Ho2O2Se (space group P-3m1) by optB86b-vdW -> enthalpy of formation -3.29 eV per atom